Computed values

ScAgP2S6 [P-31c], sheet, 1 layer by HSE06 → EA 3.7 eV
AlB<sub>2</sub>N<sub>3</sub>, two-dimensional (2D) nanosheet by PBE → EA 1.6 eV
LiOH, neutral O vacancy in a sheet, 24-atom cell by SCAN (remark: doubtful) → EA 1.2 eV
(11-20)-oriented HgZn<sub>4</sub>Se<sub>3</sub>Te<sub>2</sub> surface [R3m], thickness t = 8.3 Å by HSE06 → EA 3.5 eV
(001)-oriented Al<sub>4</sub>GeO<sub>8</sub> surface [C2/m], thickness t = 15.1 Å by PBE → EA 4.6 eV
(11-20)-oriented GaAlNP surface [P3m1], thickness t = 5.2 Å by MS2 → EA 3.9 eV
germanium selenide, tellurium dopant on a selenium site in a sheet, 1 of 18 replaced by PBE → EA 3.4 eV
alpha-cristobalite SiO2 [P41212], (001) surface, 8.8 Å film by r2SCAN → EA 4.2 eV; vs lab value: SiO2 (phase not stated): electron affinity = 0.9 eV
As2S3, sheet by HSE06 → EA 3.4 eV
(11-20)-oriented In<sub>2</sub>NP surface [P3m1], thickness t = 7.6 Å by PBEsol → EA 4.6 eV
(110)-oriented rutile titanium dioxide surface [P4<sub>2</sub>/mnm], thickness t = 9.7 Å by LDA → EA 6.4 eV; vs lab value: TiO2 (rutile, P42/mnm): electron affinity = 4 eV (single crystal, vacuum-reduced n-type, derived using Au work function 4.9 eV, Au Schottky barrier height)
(11-20)-oriented CsLuS<sub>2</sub> surface [R-3m], thickness t = 5.9 Å by r2SCAN → EA 1.8 eV
(100)-oriented KNaSe surface [Pnma], thickness t = 8.1 Å by WC → EA 1.7 eV
CaBr2, sheet by HSE06 → EA 2.0 eV
(11-20)-oriented GaBSb<sub>2</sub> surface [R3m], thickness t = 4.0 Å by r2SCAN → EA 4.1 eV
(100)-oriented zinc metasilicate surface [C2/m], thickness t = 17.6 Å by LDA → EA 5.0 eV
(001)-oriented rocksalt silver chloride surface [Fm-3m], thickness t = 16.3 Å by r2SCAN → EA 4.2 eV; vs lab value: AgCl (Fm-3m): electron affinity = 3 eV
(11-20)-oriented Mg<sub>2</sub>SSe surface [P3m1], thickness t = 10.4 Å by PBE → EA 3.3 eV
(100)-oriented InGa<sub>2</sub>N<sub>3</sub> surface [Cmc2<sub>1</sub>], thickness t = 9.9 Å by PBEsol → EA 4.9 eV
Al2PSb [P3m1], (11-20) surface, 8.2 Å film by PBEsol → EA 3.9 eV
(110)-oriented Na<sub>2</sub>ClF surface [P4/mmm], thickness t = 13.3 Å by PBEsol → EA 1.4 eV
Bi5SbTe9 [Cm], sheet, 2 layers by rVV10 → EA 4.7 eV
Ga3PAs2 [Imm2], (010) surface, 5.9 Å film by LDA → EA 5.0 eV
(010)-oriented Sn<sub>2</sub>GeSeTe<sub>2</sub> surface [P2<sub>1</sub>/m], thickness t = 4.3 Å by PW91 → EA 3.7 eV
InGaS2 [P63mc], sheet, 4 layers by optB88-vdW (remark: doubtful) → EA 5.5 eV
(100)-oriented cesium lead bromide surface [I4/mcm], thickness t = 4.0 Å by PBE → EA 3.7 eV
GST124, two-dimensional (2D) nanosheet by optB88-vdW (remark: doubtful) → EA 4.1 eV
(11-20)-oriented Al<sub>5</sub>P<sub>3</sub>As<sub>2</sub> surface [R3m], thickness t = 7.9 Å by HSE06 → EA 4.1 eV
(11-20)-oriented HgMg<sub>3</sub>S<sub>2</sub>Se<sub>2</sub> surface [P3m1], thickness t = 6.2 Å by HSE06@PBE → EA 3.5 eV
(0001)-oriented yttrium oxide surface [R-3c], thickness t = 15.2 Å by HSE06@PBE → EA 1.0 eV; vs lab value: Y2O3 (Ia-3): electron affinity = 1.84 eV
(110)-oriented Rb<sub>4</sub>HCl<sub>3</sub> surface [P4/mmm], thickness t = 16.1 Å by HSE06@PBE → EA 0.8 eV
AlN [F-43m], (110) surface, 9.3 Å film by PBE → EA 3.1 eV; vs lab value: AlN (P63mc): electron affinity = 1.9 eV